Within transition-state theory on optB88-vdW//r2SCAN+rVV10 (no better than guessing on published processes), the initial uptake of bis(ethylcyclopentadienyl)ruthenium after the inhibitor (dimethylamino)trimethylsilane (100 Pa; a layer with a one-molecule gap in each cell wherever it stays, which leaves SiOCH with none) on Ru(0001), with a full layer of H in fcc hollows versus methylated amorphous SiO2 (a model of SiOCH), with 2.8 Si-CH3 and 1.4 OH per nm² (precursor at 10 Pa) (remark: r2SCAN+rVV10 missed its lab check on sticking probabilities; first steps on ideal surfaces, not a film's selectivity; one patch of a glass that a learned potential made; the slab may have a lower form; this approach missed its lab check on selectivity; uptake on H-covered Ru may be too high; uptake on SiOCH may be too high) is found to have a log10 of the uptake rate on H-covered Ru over that on SiOCH (250 °C) of 2.8 and a log10 of the uptake rate on H-covered Ru over that on SiOCH (350 °C) of 1.6.
Nb(CH3)Cl2_ads → Nb(CH3)Cl_ads + Cl_ads on silicon-terminated NbSi2(10-12) was studied in harmonic transition-state theory on rev-vdW-DF2 (remark: this method missed its lab check on barriers), where its log₁₀(k_−1/s⁻¹), reverse step, per site with θ = 1 for each reacting adsorbate, T = 300 °C equals 8.1.
Within rev-vdW-DF2, W in place of one N atom 0.8 Å below the N-terminated ε-TaN(10-11) surface (W relaxes off the site) is found to have a height h of W above the top atoms of the bare surface of 0.36 angstrom, a W displacement from the ideal lattice site of 1.29 angstrom, a minimum W–N interatomic distance of 2.13 angstrom, a minimum W–Ta interatomic distance of 2.55 angstrom, a Bader charge on W of -0.33 e and a maximum host-atom displacement of 0.21 angstrom.
Within RPBE, L12 Pt3Ag (Pm-3m) (remark: not checked against measurements) is found to have an A_FS (sum of spin-up and spin-down) of 43.1 Å⁻², a Fermi velocity averaged over the Fermi surface of 5.54 ×10⁵ m/s and a N(E_F) of 0.986 states/(eV atom).
Within r2SCAN+rVV10, a C atom (bonded to H and 2 C) of intact adsorbed hexafluoroacetylacetone (enol) on amorphous InGaZnO4 with 6.9 OH per nm² (coverage 0.86 per nm²) (remark: one small patch, and a learned potential made the glass; the surface is metastable, as it has a lower form; at best metastable, as a reacted form is lower; a bond of the surface opens) is found to have a carbon–hydrogen bond length of 1.08 angstrom, a shortest C–C bond of 1.33 angstrom, a C-C bond length (max) of 1.50 angstrom and a height above the topmost non-hydrogen atom of the adsorbate-free surface of 1.4 angstrom.
Within PBE0-D3(BJ)//ωB97X-D3(BJ), the gas-phase electron-impact dissociative ionization MgCl + e⁻ → Mg⁺ + Cl + 2e⁻ (remark: not checked against measurements) is found to have a thermochemical threshold at 0 K of 10.87 eV.
A Rh atom occupying an Al lattice site in corundum (Al2O3) (net spin 1 μB at charge -1 and 2 μB at charge -2) was studied in DD-r2SCAN, where its ΔQ (-1/-2) equals 2.00 amu^½ Å and its maximum atomic displacement between charge states -1 and -2 equals 0.16 angstrom.
Within ωB97M-V/SMD//B3LYP-D4, the second intermediate in the aqueous cleavage of the Si-Si bond of Si(OSiH3)3-SiH3 (a cluster model of silicon under its native oxide) by water (3 further explicit waters, in pure water, associative path; at this point: adduct) is found to have a bond order (Wiberg) of the Si–Si linkage to the departing fragment of 0.82, an intrinsic atomic orbital (IAO) charge on the Si center of 1.56 e and a q_IAO(leaving Si) of 0.19 e.
Within harmonic transition-state theory on rev-vdW-DF2, the cyclo[SiSiSi](ad) → SiSiSi(ad) isomerization at the Ru(0001) surface (remark: this method missed its lab check on barriers; an adsorbate's atoms are at most weakly bonded to each other) is found to have a log10 of the forward rate constant in s⁻¹ at 200 °C of 8.8, a log10 of the forward rate constant in s⁻¹ at 300 °C of 9.5, a log10 of the forward rate constant in s⁻¹ at 400 °C of 10.0 and a log10(k_rev/s⁻¹) at 300 °C of 11.0.
Within r2SCAN+rVV10//rev-vdW-DF2, CHCHCHCH adsorbed on Mo(110) (remark: the same calculation in rev-vdW-DF2 missed its lab check) is found to have a formation energy relative to CH4(g) and H2(g) of 2.56 eV.
Within r2SCAN+rVV10, aluminum and tantalum co-doped ZrO2, monoclinic P21/c polymorph, 6.25% and 6.25% of cation sites respectively (stress-free, one quasi-random Zr28Al2Ta2O64 cell) is found to have a mean Bader charge on Al atoms of 2.60 e, a mean Bader charge on Zr atoms of 2.68 e, a mean Bader charge on Ta atoms of 3.04 e and a mean Bader charge on O atoms of -1.35 e.
Within binary-encounter-Bethe (BEB) theory on Hartree-Fock orbitals with an ωB97M-V threshold, gaseous NEt3 (name: triethylamine) (remark: not checked against measurements) is found to have a Maxwellian electron-impact ionization rate coefficient at T_e = 2 eV of 4.9e-16 m³/s, a Maxwellian electron-impact ionization rate coefficient at T_e = 3 eV of 3.4e-15 m³/s, a Maxwellian electron-impact ionization rate coefficient at T_e = 5 eV of 2.2e-14 m³/s and a Maxwellian electron-impact ionization rate coefficient at T_e = 10 eV of 1.2e-13 m³/s.
A Ni atom occupying a Ga lattice site in monoclinic Ga2O3 (on the Ga site with 6 O neighbours at a mean 2.00 Å, net spin 1 μB at charge 0 and 2 μB at charge -1) was studied in HSE06 (remark: a lower electronic state was found; the host also self-traps holes; such values missed their lab check), where its 0 K emission peak width (FWHM) for capture of a VBM hole by the -1 charge state equals 0.52 eV.
The reaction Si2H6(g) → SiH3* + SiH3* (dissociative adsorption) at the two atoms of one dimer (bare Ge and bare Ge) on otherwise H-covered Ge(001)-2×1 (2.56 nm² cell) was studied in r2SCAN+rVV10 (remark: this method missed its lab check on barriers), where its activation barrier from the adsorbed state equals 0.34 eV, its relative energy of the transition state (zero = separated reactants) equals -0.09 eV, its reverse activation energy equals 2.02 eV and its overall kinetic barrier (largest cumulative energy climb between any state and a later one) equals 0.34 eV.
BHCl(a) → BH(a) + Cl(a) on the Rh(211) facet was studied in optB88-vdW//rev-vdW-DF2 (remark: the same calculation in rev-vdW-DF2 missed its lab check), where its transition-state energy relative to the adsorbed reactant equals 0.20 eV.
Within LDA, Mg-substituted polar orthorhombic HfO2 with Mg on 3.12% of cation sites and 1.56% of the O sites vacant to compensate it (clamped to the polar phase's (111) plane at -2% biaxial strain, in its own lowest orientation, one quasi-random Hf31MgO63 cell) (remark: not checked against measurements) is found to have a pseudocubic lattice parameter, shortest axis of 4.948 angstrom, an intermediate edge length of the pseudocubic cell of 4.976 angstrom and a longest pseudocubic lattice parameter of 5.131 angstrom.